low-density a-InGaZnO4 (ρ = 5.24 g/cm³), O atom (bonded to 2 In and 2 Zn; 3.85 Å from the defect) at an O vacancy holding one H (charge -1; as H on metal; the missing O was bonded to 1 Ga and 2 Zn; nearest metals Zn at 1.6 Å, Ga at 1.7 Å, Zn at 2.1 Å, Zn at 2.8 Å and Zn at 3.7 Å); LAK on r²SCAN geometries (remark: such values missed their lab check; a learned potential made the glass; it may ionize in a larger cell; metals trap two of the electrons, and in HSE06 such forms are almost never as stable as charge +1; the sign means little, as η is near 1); ¹⁷O C_Q 1.38 MHz
CH3CHC* → CH2CHC* + H* on Ru(0001); harmonic transition-state theory on rev-vdW-DF2 (remark: this method missed its lab check on barriers); log10 of the forward rate coefficient in s⁻¹ at 200 °C 6.8; log10 of the forward rate coefficient in s⁻¹ at 300 °C 7.9; log10 of the forward rate coefficient in s⁻¹ at 400 °C 8.6; log10 of the reverse rate constant in s⁻¹ at 300 °C, per site at unit coverages 5.7
β-Ga2O3, O vacancy, 1 × 10²⁶ m⁻³ uncharged defects on triply coordinated O sites with two tetrahedrally coordinated Ga neighbors; HSE06 (partly with r²SCAN force constants) + T-matrix and Boltzmann transport (remark: the same calculation in r2SCAN missed its lab check; a lower structure may have been missed; this charge state may not be the stable one); mean defect scattering rate of 1.5 THz phonons 0.81 ns⁻¹; mean defect scattering rate of 2 THz phonons 3.2 ns⁻¹; mean defect scattering rate of 3 THz phonons 30 ns⁻¹; mean defect scattering rate of 4 THz phonons 43 ns⁻¹; mean defect scattering rate of 6 THz phonons 56 ns⁻¹
MgAl2O4 spinel [Fd-3m], N on O's site; r²SCAN with HSE06 band edges (remark: an unsure finite-size correction; the carriers may be the host's own; a charge may not be stable; the host's gap may be too narrow; this method missed its lab check); (3+/4+) defect level above the top of the valence band 0.64 eV; (3+/4+) defect level below the bottom of the conduction band 6.55 eV; (2+/3+) defect level above the top of the valence band 0.79 eV; (2+/3+) defect level below the bottom of the conduction band 6.40 eV
bare W(110), MoOCl4 adsorbed on a full inhibitor layer of acetylacetone (enol) (bound by Hacac → C5H7O2* + ½ H2; 2.7 per nm²), less one molecule per cell,, 1.48 nm² cell; transition-state theory on rev-vdW-DF2//r²SCAN+rVV10 (remark: not checked against measurements; with estimated vibrations); Arrhenius activation energy for molecular desorption (400 °C) 5.29 eV; log10(k_des/s⁻¹) for molecular desorption at 250 °C -33.0; log10(k_des/s⁻¹) for molecular desorption at 400 °C -21.6; log10(k_des/s⁻¹) for molecular desorption at 550 °C -14.4
SiO2(101) (α-cristobalite, 4.9 single silanols/nm²), band of the symmetric C-H stretch of CH2 bonded to two C (one mode per cell) at the reacting site after the step O-H* + Si(nPr)(OMe)3 → O-Si(nPr)(OMe)2* + MeOH, computational cell 1.6 nm² in area; PBEsol (remark: not checked against measurements; the product may have lower forms; rough, from few k-points); sum of the two in-plane components of the infrared intensity per cell 26 km/mol
product adduct in the gas-phase ligand-exchange reaction of HfF4 with AlH3 to give HfHF3 and AlH2F, singlet state; r²SCAN-D4//ωB97X-D3(BJ) (remark: not checked against measurements); relative enthalpy ΔH at 298 K (isolated reactants taken as zero) -118.0 kJ/mol
XeF2 on β-Si3N4(0001) with 6.0 F and 6.0 NH per nm², coverage 0.67 per nm², reacted: split into Xe (unbound) and 2 × F (on Si), 2 Xe-F bonds opened; HSE06-D3//r²SCAN+rVV10 (remark: not checked against measurements; other products may be lower); adsorption energy of the reacted state relative to the gas-phase molecule (negative if exothermic) -0.43 eV
Si(CH3)2 adsorbed on Cu(111); rev-vdW-DF2; Bader charge on the adsorbate (net) 0.27 e; change in work function due to adsorption of one adsorbate per 0.9 nm² -0.64 eV; harmonic ν_max of the adsorbate 3016 cm-1
In-terminated InAs(001) capped with Al2O3, O atom (bonded to 3 Al at 1.81 to 1.92 Å; 5.3 Å into the amorphous Al2O3 from the interface) in a stack; HSE06 ΔSCF (remark: atoms' shifts narrowly missed their lab check; one small model of the interface); O 1s core-level shift with respect to the mean binding energy in the a-Al2O3 interior 0.01 eV
OH-covered bixbyite-type In2O3(111) with 3.4 nm⁻² bridge-bonded OH, after one-for-one F-for-OH exchange of 1.1 OH nm⁻², periodic surface cell, 1.78 nm² in area; r²SCAN+rVV10; valence-band maximum (VBM) of the upper half-slab on the absolute vacuum scale -6.27 eV; LUMO energy of the top half of the slab with respect to the vacuum level -4.50 eV
reaction between adsorbed NH3 and one fluorine adatom yielding surface-bound NH2 and HF on the Si-terminated (011) face of IrSi (axes chosen so that b < a < c); harmonic transition-state theory on optB88-vdW//rev-vdW-DF2 (remark: the same calculation in rev-vdW-DF2 missed its lab check on barriers; a lower minimum than the products' lies just after the saddle; no saddle was found on the path); log10 of the reverse rate constant in s⁻¹ at 300 °C, per site at unit coverages 11.8
tBuNH2 adsorbed on Si0.5Ge0.5(100)-(2×1), with one H on each dimer atom, undissociated, 0.82 molecules/nm²; r²SCAN+rVV10 (remark: one random arrangement of the alloy); closest-contact distance between adsorbate H and surface H atoms not bonded to each other 2.29 Å
Al surface vacancy on Al/Li-terminated L1_2-Al3Li(110), top atoms rearranged into the most stable geometry found in the bulk-terminated surface cell; RPBE + transition-state theory with r²SCAN vibrations (remark: the same calculation in r2SCAN missed its lab check on pure metals' adatoms; this form of the face wouldn't be stable in equilibrium); log10 of the [001]-direction defect diffusion coefficient in cm²/s at 300 °C -8.3
bare Mo(110) slab, reaction [C6H17N2Si]* + HfCl4 → Cl* + [C6H17N2Si]HfCl3* at a full inhibitor layer of bis(dimethylamino)dimethylsilane (bound by SiMe2(NMe2)2 → SiC6H17N2* + ½ H2; 2.0 per nm²), lateral cell area 1.54 nm², under 10 Pa of gas; transition-state theory on rev-vdW-DF2//r²SCAN+rVV10 (remark: not checked against measurements; an unconfirmed saddle; with estimated vibrations); decadic logarithm of the rate coefficient in s⁻¹ for reaction out of the adsorbed state at 250 °C 4.1
Si(NHSiH3)2(OH)-NHSiH3 + NH4⁺/HF2⁻ reaction in water (Si–N cleavage, silicon nitride cluster model), 3 additional explicit water molecules, 1 M preassociated etchant, associative pathway; ωB97M-V/SMD//B3LYP-D4 (remark: this method missed its lab check); electronic energy of the pre-reaction complex with respect to the separated reactants -28.2 kJ/mol; electronic energy ΔE of the first TS (formation of the silicon-fluorine bond) with the isolated reactants as zero -17.6 kJ/mol; electronic energy ΔE of the addition intermediate referenced to the free reactants -83.1 kJ/mol; relative electronic energy of TS2 (Si-N scission, separated reactants as zero) -61.2 kJ/mol; ΔEel(separated reactants → product complex) -108.8 kJ/mol
IrCl adsorbed on Ir(111) precovered with 16.5 Si per nm², 1.03 nm² cell; r²SCAN+rVV10//rev-vdW-DF2 (remark: the same calculation in rev-vdW-DF2 missed its lab check on clean surfaces; the surface itself rearranges; the layer rearranges into a lower form than its reference; an adsorbed state may be short-lived; the layer is metastable); formation energy relative to Ir(s), HCl(g) and H2(g) -2.07 eV; adsorption energy relative to that on the clean surface (positive = destabilized) -2.02 eV
Mo(C6H6)2/Co(0001), clean surface, undissociated, 1.19 molecules/nm²; r²SCAN+rVV10 (remark: partly dissociated, with a bond stretched by over 18%); Bader charge on the adsorbate (net, positive for electron loss) -0.80 e; adsorption-induced work function change -1.90 eV; adsorbate spin magnetic moment from Hirshfeld partitioning (absolute value) 0.64 μB
diamond cubic Si [Fd-3m], interstitial Y, charge +1, spin 1, about C3v symmetry; r²SCAN on HSE06 geometries (remark: the ground state is unsure); total spin population on the Si atoms 1.69 electrons; total spin population on the Y atoms 0.30 electrons
P21/c-ZrO2, in-plane cell vectors of the polar phase's (001) plane scaled by -3% biaxial strain, own orientation of lowest energy; PBEsol (remark: not checked against measurements); one third of the trace of the static dielectric tensor at fixed strain 19.3; static permittivity normal to the film at fixed strain, with its long axis along the film's normal and its twofold axis in the film's plane 16.3; one third of the trace of the optical dielectric tensor 5.36; ε_min^S (static, smallest principal value) 16.1; middle eigenvalue of the static dielectric tensor at fixed strain 20.2; ε_max^S (static, largest principal value) 21.5
(0001) surface of GaN with three quarters of the outermost gallium atoms bonded to NH2 and the remainder to NH3, band of the umbrella of NH3 bonded to Ga (3 modes per cell), computational cell 1.0 nm² in area; PBEsol (remark: the slab has an unscreened polarization field); mean harmonic wavenumber weighted by IR intensity 1229 cm-1
AlH(acac) adsorbed on Al-terminated RuAl(100), acac: acetylacetonate; r²SCAN+rVV10//rev-vdW-DF2 (remark: the same calculation in rev-vdW-DF2 missed its lab check); ΔEf [Al(s), CH4(g), H2O(g), H2(g) reference] 2.40 eV
all-amorphous HfO2-on-SiO2 stack, Hf atom (bonded to 6 O at 1.95 to 2.59 Å; 4.6 Å from the defect's centre; 1.7 Å into the amorphous HfO2 from the interface) at interstitial H (charge +1; 1.7 Å into the amorphous SiO2 from the interface) in a stack; r²SCAN ΔSCF on HSE06 geometries (remark: atoms' shifts narrowly missed their lab check; one small model of the interface; the frozen core made Hf's shifts 21% too large in test molecules); Hf 4f binding energy shift with respect to the same atom without the defect 0.31 eV
hydroxylated MgO(111), with 13.1 bridging OH per nm², band of the Mg-O stretch of OH bonded to three Mg (2 modes per cell) at the reacting site after the step O-H* + MoO2Cl2 → O-MoO2Cl* + HCl, computational cell 0.9 nm² in area; PBEsol (remark: the product may have lower forms); avg. bond length (stretching bonds) 2.001 Å
gas-phase dissociative ionization e⁻ + Zr(NMe2)2(OH) → Zr(NMe2)(OH)⁺ + NMe2 + 2 e⁻; PBE0-D3(BJ)//ωB97X-D3(BJ) (remark: not checked against measurements); thermochemical threshold Eth(0 K) 9.49 eV
Al(111) (clean surface), N atom (bonded to 2 C and Si, and to Al of the surface) of intact adsorbed SiMe3(NMe2), adsorbate coverage of 0.91 per nm²; r²SCAN ΔSCF on r²SCAN+rVV10 geometries (remark: not checked against measurements); initial-state component of the N 1s chemical shift with respect to N with one Si and 2 C neighbours in N,N-dimethyltrimethylsilylamine vapour, after addition of the pre-adsorption surface work function 2.79 eV
tetragonal (P42/nmc) HfO2 with Ca on 3.12% of the cation sites and compensating vacancies on 1.56% of the O sites, clamped to the polar phase's (111) plane at -3% biaxial strain, in its own lowest orientation, one quasi-random Hf31CaO63 cell; r²SCAN+rVV10 (remark: the tetragonal cell is distorted, and is tetragonal only on average); volume per cation site 33.94 Å^3; (σxx + σyy)/2 with z along the plane normal, tensile positive 1.4 GPa
the gas-phase dissociative ionization e⁻ + CH2(SiMe3)2 → (CH3)3SiCHSi(CH3)3 + H⁺ + 2 e⁻, parent molecule: bis(trimethylsilyl)methane; PBE0-D3(BJ)//ωB97X-D3(BJ) (remark: not checked against measurements); thermochemical threshold Eth(0 K) 17.68 eV
hydrogen-free silicon oxycarbide glass with 9 atomic percent carbon (simulated as Si42C10O64), reaction Si-C + NH3 → Si-NH2 + H-C of one molecule with one Si-C bond, reaction at Si having 3 Si–O and 1 Si–C bonds, cleaving a representative 1.89 Å bond to C that is 4-fold coordinated by Si at 107°, 114° and 117° to the cleaved bond; r²SCAN on r²SCAN+rVV10 geometries (remark: barely checked against measurements; the glass is a bond-switching model; probably about 0.2 eV too low, to judge by coupled cluster on molecules); saddle-point energy (isolated molecule + pristine glass taken as zero) 3.13 eV
the gas-phase dissociative ionization e⁻ + TaF3 → TaF2 + F⁺ + 2 e⁻; r²SCAN-D4//ωB97X-D3(BJ) (remark: not checked against measurements; a ground state's spin is unsure); thermochemical threshold Eth(0 K) 24.00 eV
gas-phase oxidative addition Pt(acac)2 + Si2H6 → Pt(SiH3)2(acac)2, acac: acetylacetonate; transition-state theory with Eckart tunneling on ωB97M-V//ωB97X-D3(BJ) (remark: this method missed its lab check on rates; may be far slower at low pressure); log10 of the reaction efficiency k/k_coll at 100 °C in the high-pressure limit -19.4; log10 of the reaction efficiency k/k_coll at 200 °C in the high-pressure limit -16.3; log10 of the reaction efficiency k/k_coll at 300 °C in the high-pressure limit -14.3; log10 of the reaction efficiency k/k_coll at 400 °C in the high-pressure limit -12.9
GaN (wurtzite), Y content 4.17% of cation sites, unstressed, disorder represented by a single Ga46Y2N48 quasirandom cell; LDA (remark: the same calculation in r2SCAN+rVV10 missed its lab check); εxx^∞ (x ⊥ c) 5.78; ε∞ parallel to c 5.94